Simulation summary

Formula; System; Method; Remark; Result
clean rutile SnO2 (110) surface; ordered monolayer of the alcohol C10H5F17O (R-OH → RO* + H*, R = 1H,1H,2H,2H-perfluorodecyl, H* on a surface anion), 2.33 × 10¹⁴ molecules/cm², 1 per cell; r²SCAN+rVV10 on rev-vdW-DF2 geometries; "not checked against measurements; sensitive to the slab's thickness"; reaction energy per molecule relative to the uncoated surface and gas-phase molecules (negative = favorable) -2.79 eV
pristine (111) facet of Rh; ordered monolayer of the thiol C2H6S (R-SH → RS* + ½ H2, R = ethyl), 4.02 × 10¹⁴ molecules/cm², 1 per cell; r²SCAN+rVV10 on rev-vdW-DF2 geometries; not checked against measurements; "reaction energy per molecule relative to the uncoated surface and gas-phase molecules (negative = favorable) -2.23 eV; work function of the unfunctionalized surface 5.24 eV"
pristine (111) facet of Ni; ordered monolayer of the phosphonic acid C12H27O3P (R-PO(OH)2 → RPO3H* + ½ H2, R = dodecyl), 3.21 × 10¹⁴ molecules/cm², 1 per cell; rev-vdW-DF2; not checked against measurements; "reaction energy per molecule relative to the uncoated surface and gas-phase molecules (negative = favorable) -2.36 eV; reaction energy per unit area relative to the uncoated surface and gas-phase molecules (negative = favorable) -7.6 eV/nm²; work function of the unfunctionalized surface 5.37 eV"
bare Ru(0001); ordered monolayer of the amine C10H6F17N (R-NH2 → RNH2*, R = 1H,1H,2H,2H-perfluorodecyl), 3.17 molecules per nm², 2 per cell; optB88-vdW on rev-vdW-DF2 geometries; not checked against measurements; reaction energy per molecule relative to the uncoated surface and gas-phase molecules (negative = favorable) -2.26 eV
anatase-type TiO2 with a clean exposed (101) plane; ordered monolayer of the thiol C6HF5S (R-SH → RS* + H*, R = pentafluorophenyl, H* on a surface anion), 2.58 × 10¹⁴ molecules/cm², 1 per cell; r²SCAN+rVV10 on rev-vdW-DF2 geometries; not checked against measurements; reaction energy per molecule relative to the uncoated surface and gas-phase molecules (negative = favorable) -1.34 eV
pristine (100) facet of Cu; ordered monolayer of the carboxylic acid C7H5F9O2 (R-COOH → RCOO* + ½ H2, R = 1H,1H,2H,2H-perfluorohexyl), 2.25 × 10¹⁴ molecules/cm², 1 per cell; optB88-vdW on rev-vdW-DF2 geometries; not checked against measurements; reaction energy per molecule relative to the uncoated surface and gas-phase molecules (negative = favorable) -1.64 eV
Si(111), with one H on each top Si atom; ordered monolayer of the alkene C8H3F5 (Si-H* + R-CH=CH2 → Si-CH2CH2R*, R = pentafluorophenyl), 2.61 molecules per nm², 1 per cell; r²SCAN+rVV10 on rev-vdW-DF2 geometries; not checked against measurements; reaction energy per molecule relative to the uncoated surface and gas-phase molecules (negative = favorable) -1.72 eV
bare tetragonal SrTiO3(001), SrO-ended; ordered monolayer of the thiol C18H38S (R-SH → RS* + H*, R = octadecyl, H* on a surface anion), 4.95 × 10¹⁴ molecules/cm², 3 per cell; r²SCAN+rVV10 on rev-vdW-DF2 geometries; "not checked against measurements; protons moved, so the layer isn't quite the equation's product"; reaction energy per molecule relative to the uncoated surface and gas-phase molecules (negative = favorable) -2.73 eV
bare RuAl(110); ordered monolayer of the carboxylic acid C19H38O2 (R-COOH → RCOO* + ½ H2, R = octadecyl), 5.32 molecules per nm², 2 per cell; r²SCAN+rVV10 on rev-vdW-DF2 geometries; "not checked against measurements; r2SCAN+rVV10's magnetism here may be an artefact"; "reaction energy per molecule relative to the uncoated surface and gas-phase molecules (negative = favorable) -2.93 eV; work function of the unfunctionalized surface 4.81 eV"